{"formula": "the product complex of the gas-phase ligand exchange GeCl4 + AlH3 → GeHCl3 + AlH2Cl", "case": "singlet", "xc": "ωB97X-D3(BJ)", "entropy at 298 K and 1 bar relative to the separated reactants [J/(mol K)]": -119.5, "Cl-Al distance (additional bond between the two reactants) [Å]": 2.51, "Cl-Al Mayer bond order (additional bond between the two reactants)": 0.37, "total Hirshfeld charge on the first reactant's atoms [e]": 0.00}
{"formula": "the product complex of the gas-phase ligand exchange VOCl3 + BH3 → VH(O)Cl2 + BH2Cl", "case": "singlet", "xc": "ωB97X-D3(BJ)", "entropy at 298 K and 1 bar relative to the separated reactants [J/(mol K)]": -147.6, "V-B distance (additional bond between the two reactants) [Å]": 2.19, "V-B Mayer bond order (additional bond between the two reactants)": 0.49, "V-H distance (additional bond between the two reactants) [Å]": 1.79, "V-H Mayer bond order (additional bond between the two reactants)": 0.36, "total Hirshfeld charge on the first reactant's atoms [e]": 0.01}
{"formula": "intermediate of the gas-phase ligand exchange Ir(acac)(cod) + Si2H6 → IrH(cod) + CH3C(O)CHC(CH3)OSiH2SiH3", "case": "singlet, whose only reacting bonds are the old Ir-O and the new Ir-H; acac: acetylacetonate, cod: 1,5-cyclooctadiene", "xc": "ωB97X-D3(BJ)", "entropy at 298 K and 1 bar relative to the separated reactants [J/(mol K)]": -167.2, "Ir-Si distance (additional bond between the two reactants) [Å]": 2.34, "Ir-Si Mayer bond order (additional bond between the two reactants)": 0.89, "total Hirshfeld charge on the first reactant's atoms [e]": 0.21}
{"formula": "the reactant complex of the gas-phase protolysis ScCl3 + H2O2 → Sc(OOH)Cl2 + HCl", "case": "singlet", "xc": "ωB97X-D3(BJ)", "entropy at 298 K and 1 bar relative to the separated reactants [J/(mol K)]": -145.1, "total Hirshfeld charge on the first reactant's atoms [e]": -0.21}
{"formula": "an intermediate of the gas-phase abstraction MoO2I2 + SiCl3 → MoO2I + SiCl3I", "case": "doublet, with both the old and the new bonds", "xc": "ωB97X-D3(BJ)", "entropy at 298 K and 1 bar relative to the separated reactants [J/(mol K)]": -157.5, "total Hirshfeld charge on the first reactant's atoms [e]": -0.20, "net spin population on the first reactant's atoms": 0.98}
{"formula": "TiBr3I···AlBrI2 product complex formed by gas-phase ligand exchange between TiBr4 and AlI3", "case": "calculated as a singlet", "xc": "ωB97X-D3(BJ)", "entropy at 298 K and 1 bar relative to the separated reactants [J/(mol K)]": -170.6, "Br-Al distance (additional bond between the two reactants) [Å]": 2.38, "Br-Al Mayer bond order (additional bond between the two reactants)": 0.73, "total Hirshfeld charge on the first reactant's atoms [e]": 0.03}
{"formula": "the reactant complex of the gas-phase abstraction ScCl3 + H → ScCl2 + HCl", "case": "doublet", "xc": "ωB97X-D3(BJ)", "entropy at 298 K and 1 bar relative to the separated reactants [J/(mol K)]": -82.9, "Sc-H distance (additional bond between the two reactants) [Å]": 2.01, "Sc-H Mayer bond order (additional bond between the two reactants)": 0.45, "total Hirshfeld charge on the first reactant's atoms [e]": -0.03, "net spin population on the first reactant's atoms": 0.57}
{"formula": "pre-reactive complex for the oxidative addition reaction Ru(CO)4 + H2O → RuH(OH)(CO)4 in the gas phase", "case": "calculated as a singlet", "xc": "ωB97X-D3(BJ)", "entropy at 298 K and 1 bar relative to the separated reactants [J/(mol K)]": -126.7, "total Hirshfeld charge on the first reactant's atoms [e]": -0.15}
{"formula": "the product complex of the gas-phase abstraction TaBr5 + CH3 → TaBr4 + CH3Br", "case": "doublet", "xc": "ωB97X-D3(BJ)", "entropy at 298 K and 1 bar relative to the separated reactants [J/(mol K)]": -123.9, "total Hirshfeld charge on the first reactant's atoms [e]": -0.12, "net spin population on the first reactant's atoms": 0.99}
{"formula": "the reactant complex of the gas-phase abstraction Ni(EtCp)2 + OH → Ni(cyclo[C(CHCH3)CHCHCHCH])(EtCp) + H2O", "case": "doublet", "xc": "ωB97X-D3(BJ)", "entropy at 298 K and 1 bar relative to the separated reactants [J/(mol K)]": -157.0, "Ni-O distance (additional bond between the two reactants) [Å]": 1.79, "Ni-O Mayer bond order (additional bond between the two reactants)": 1.07, "total Hirshfeld charge on the first reactant's atoms [e]": 0.24, "net spin population on the first reactant's atoms": 0.90}
{"formula": "product complex of the gas-phase protolysis Rh(acac)3 + HCl → Rh(acac)2Cl + Hacac", "case": "singlet; Hacac: acetylacetone (enol), acac: acetylacetonate", "xc": "ωB97X-D3(BJ)", "entropy at 298 K and 1 bar relative to the separated reactants [J/(mol K)]": -126.1, "total Hirshfeld charge on the first reactant's atoms [e]": 0.21}
{"formula": "pre-reactive complex for gas-phase ligand exchange between TaCl5 and AlH(CH3)2 to form TaHCl4 and Al(CH3)2Cl", "case": "calculated as a singlet", "xc": "ωB97X-D3(BJ)", "entropy at 298 K and 1 bar relative to the separated reactants [J/(mol K)]": -185.2, "Ta-C distance (additional bond between the two reactants) [Å]": 2.36, "Ta-C Mayer bond order (additional bond between the two reactants)": 0.66, "total Hirshfeld charge on the first reactant's atoms [e]": 0.02}